Computed values

formula, symmetry, case, method, remark, result
Σ33 (554)[1-10] symmetric tilt grain boundary in bcc Nb, -, -, r²SCAN + Landauer transport, this method missed its lab check; may not be converged, area-specific resistance 0.533 fΩ m²; mean reflection coefficient for electrons 50.0 %; Landauer G/A 0.9376 ×10¹⁵ S/m²
the reaction HCOOH* → COOH* + H* on Ru(0001) precovered with 9.8 CO per nm², -, 1.02 nm² cell, harmonic transition-state theory on optB88-vdW//rev-vdW-DF2, the same calculation in rev-vdW-DF2 missed its lab check on clean surfaces' barriers, "log10 of the forward rate constant in s⁻¹ at 200 °C 0.8; log10 of the forward rate constant in s⁻¹ at 300 °C 2.8; log10 of the forward rate constant in s⁻¹ at 400 °C 4.2; log10(k_rev/s⁻¹) at 300 °C, per site at unit coverages 3.0"
wurtzite GaN, P63mc, interstitial Pd, DFT (r2SCAN), -, "r_min(Pd–N), charge state q = +3 2.07 Å; r_min(Pd–N), charge state q = +2 2.09 Å; r_min(Pd–N), charge state q = +1 1.93 Å; r_min(Pd–N), charge state q = 0 2.01 Å"
monoclinic Ga2O3, -, "copper substitutional on gallium (CuGa), on the Ga site with 6 O neighbours at a mean 2.00 Å, net spin 2 μB at charge 0 and 1 μB at charge -1", DD-r²SCAN, -, ΔQ in the one-dimensional configuration coordinate diagram (0/-1) 1.81 amu^½ Å; peak atomic displacement for the 0/-1 charge-state pair 0.17 Å
amorphous In-Ga-Zn-O (In:Ga:Zn = 1:3:6), -, "Zn atom (bonded to 4 O at 1.92 to 2.00 Å), defect-free, quenched sample 4", DFT (r2SCAN), such values missed their lab check; a learned potential made the glass, nuclear quadrupole coupling constant C_Q of ⁶⁷Zn 13.9 MHz; quadrupolar asymmetry 0.77
gas-phase reaction TiCp(OEt)3 → TiCp(OEt)2 + OEt, -, -, a collision-limit estimate on ωB97M-V//PBE0-D3(BJ), "not checked against measurements; unsure, as CCSD(T) disagrees", "log10(k∞,max/s⁻¹) at 200 °C -15.6; log10(k∞,max/s⁻¹) at 300 °C -9.3; log10(k∞,max/s⁻¹) at 400 °C -4.8"
antipolar o-ZrO2 (Pbca) with 6.25% Sc cation substitution compensated by 1.56% vacancies on the O sublattice, -, "clamped to the polar phase's (001) plane at +3% biaxial strain, in its own lowest orientation, one quasi-random Zr30Sc2O63 cell", r²SCAN+rVV10, not checked against measurements, energy referenced to the polar Pca21 film -24.1 meV per formula unit
gaseous CH3CF2, -, "name: 1,1-difluoroethyl radical", ωB97M-V without VV10//ωB97X-D3(BJ), -, dipole moment 2.03 D
gas-phase reaction AlH2(NHtBu) → AlH2(NH2) + Me2C=CH2, -, -, PBE0-D3(BJ), not checked against measurements, ΔH(298 K) of reaction 65.2 kJ/mol; reaction entropy at 298 K and 1 bar 172 J/(mol K)
a-InGaZnO4 functionalized with OH at 6.9 groups/nm², -, "O atom (in C6H17N2OZr; bonded to H and Zr, and to Zn of the surface; accepting an H bond from O, donating an H bond to O) of the adsorbed product of the step O-Zr(NEtMe)3* + H2O → O-Zr(NEtMe)2(OH)* + HNEtMe (earlier: Zr(NEtMe)4 binds at O-H and loses NEtMe as HNEtMe), coverage 0.86 per nm²", r²SCAN ΔSCF on r²SCAN+rVV10 geometries, "not checked against measurements; one small patch, and a learned potential made the glass; the surface is metastable, as it has a lower form; the product may have lower forms", "XPS chemical shift of O 1s vs. O bonded to 2 H in H2O(g) -4.07 eV; initial-state contribution to the O 1s core-level shift relative to O bonded to 2 H in gas-phase H2O -0.39 eV; O 1s core-level shift minus its initial-state part, relative to O bonded to 2 H in gas-phase H2O -3.68 eV"
monoclinic HfO2, P21/c, "interstitial Ir, net spin 1 μB at charge +4 and 0 μB at charge +3", HISS, an unsure charge correction, ΔQ in the one-dimensional configuration coordinate diagram (+4/+3) 1.85 amu^½ Å; peak atomic displacement for the +4/+3 charge-state pair 0.07 Å
"P42/nmc tetragonal HfO2, In on 6.25% of cation sites, compensating O vacancies on 1.56% of O sites", -, "clamped to the polar phase's (001) plane at 0% biaxial strain, in its own lowest orientation, one quasi-random Hf30In2O63 cell", r²SCAN+rVV10, "the tetragonal cell is distorted, and is tetragonal only on average", "V per cation 33.39 Å3; average in-plane normal stress, (σ_1 + σ_2)/2, tension positive 0.6 GPa"
"bare Mo(110) versus amorphous Si2N2O with 1.7 NH2, 3.4 OH and 3.4 NH per nm²", -, "initial uptake of Mo(CO)6 with no inhibitor, precursor at 10 Pa", transition-state theory on rev-vdW-DF2//r²SCAN+rVV10 (no better than guessing on published processes), "this method missed its lab check on sticking probabilities; first steps on ideal surfaces, not a film's selectivity; one patch of a glass that a learned potential made; the slab has a lower form; this approach missed its lab check on selectivity; uptake on Mo(110) may be too high", log10 of the relative uptake rate on Mo(110) versus Si2N2O at 150 °C 13.3; log10 of the relative uptake rate on Mo(110) versus Si2N2O at 250 °C 11.5; log10 of the relative uptake rate on Mo(110) versus Si2N2O at 350 °C 10.3
"H2O on unpassivated, bare Ir(111)", -, "coverage 0.98 per nm², intact", r²SCAN+rVV10, -, net charge of the adsorbed species by Bader partitioning 0.09 e; work function change upon adsorption -0.61 eV
alpha-quartz SiO2, -, "phosphorus substitutional on oxygen (PO), charge 0, spin 1/2, about C1 symmetry, nucleus: Si with 3 O at 1.61 to 1.62 Å and 1 P at 2.17 Å, 2.17 Å from the atom with the most spin, mean of 2 alike", hybrid DFT (HSE06), the isotropic part lacks core polarization, ²⁹Si Fermi contact term 32.1 MHz; anisotropic ²⁹Si hyperfine constant b (A∥ = a + 2b) -1.06 MHz
the transition state of the gas-phase reaction RuO4 + Si(CH3)(OSiH3)3 → RuO3(OSi(OSiH3)3)(CH3), -, singlet path; second reactant: a molecular model of a methyl; surface modeled: a low-k organosilicate, ωB97X-D3(BJ), spin-contaminated, imaginary-mode wavenumber (magnitude) 373 cm^-1; Hirshfeld fragment charge (first reactant) 0.11 e; magnitude of the net spin population on the first reactant's atoms 0.11
clean (110) surface of tungsten, -, "reaction MoCl5 → MoCl5* (between the inhibitors) at a full inhibitor layer of ethanol (bound by EtOH → C2H5O* + ½ H2; 6.7 per nm²), less one molecule per cell,, 1.48 nm² cell, gas at 10 Pa", transition-state theory on r²SCAN+rVV10, "not checked against measurements; each molecule is taken to wait as the bound ion; from a constrained structure, not a true saddle; the adsorbed precursor is ionized, so this holds only at about one per cell; the inhibitors move aside, over an unknown barrier; the reference layer relaxed to a lower form; the top may be a constrained point on the way into the layer; with estimated vibrations", "log10(r_net / s⁻¹) per site at 250 °C, competing reactions neglected 3.5; log10(r_net / s⁻¹) per site at 400 °C, competing reactions neglected 4.1; log10(r_net / s⁻¹) per site at 550 °C, competing reactions neglected 4.0"
Pt, Fm-3m, Mn on Pt's site, DFT (PBEsol), this method missed its lab check, "diagonal component of the isotropic elastic dipole tensor, P_11 = P_22 = P_33 (positive for lattice expansion) -3.4 eV"
Al-doped HfO2/SiO2 gate stack on Si(001), -, O atom (bonded to 1 Si at 1.59 Å and 1 Hf at 1.95 Å with an angle of 122°; 1.0 Å into the amorphous HfO2 from the SiO2/HfO2 interface nearest the channel's lower face) in a stack, PBEsol ΔSCF on HSE06 geometries, atoms' shifts narrowly missed their lab check; one small model of the interface; a final state kept from drawing electrons into an empty level; includes this model's interface dipole, "O 1s CLS (ref. mean BE inside a-SiO2 on the upper channel surface) -0.63 eV; initial-state contribution to the O 1s core-level shift relative to the mean line position inside the amorphous SiO2 on the upper face of the channel 0.08 eV; total minus initial-state O 1s core-level shift, both relative to the mean line inside the amorphous SiO2 on the channel's upper face -0.71 eV"
diamond cubic Si, Fd-3m, "C on Si's site next to Sn on Si's site, charge 0, atom: C with 3 Si at 1.98 Å and 1 Sn at 2.28 Å, part of the defect", HSE06 ΔSCF on r²SCAN geometries, such values missed their lab check; one k-point can split like atoms by about 0.3 eV, C 1s core-level binding energy shift relative to substitutional C on the Si site in charge state 0 -0.28 eV
interstitially incorporated In in amorphous Si2N2O, -, "charge 0, mean over cells' lowest sites", DD-PBE0 on r²SCAN geometries, not checked against measurements; a learned potential made the glass; charge or spin leaves the guest in some cells; the guest binds to a flaw of the glass in some cells, solution energy (atomic In reference) -0.15 eV
Si–O bond cleavage in the silicon oxynitride cluster model Si(NHSiH3)2(OH)-OSiH3 by HF2⁻ in aqueous solution, -, "3 further explicit waters, etchant at 1 mol/L, associative path", ωB97M-V/SMD//B3LYP-D4, this method missed its lab check, gas-phase electronic term ΔE‡_gas of the Gibbs energy of activation at 25 °C -110.7 kJ/mol; continuum solvation contribution to the Gibbs energy of activation at 25 °C 78.9 kJ/mol; contribution of the zero-point energy change to the free energy of activation at 25 °C 14.1 kJ/mol; thermal enthalpy contribution to ΔG‡ at 25 °C -4.9 kJ/mol; entropic barrier −TΔS‡ at 25 °C 68.2 kJ/mol
beta-Si3N4, No. 176, "magnesium substitutional on silicon (MgSi), charge -2", DFT (r2SCAN), -, Bader charge on a single N atom at 3.4 Å from the defect centre -2.31 e
"Ge(100)-(2×1), with one H on each dimer atom", -, -, HSE06//r²SCAN+rVV10, "a thin slab's edges, which may be those of its other face", energy of the top of the valence band relative to the vacuum level -5.07 eV; vacuum-aligned conduction band minimum -3.39 eV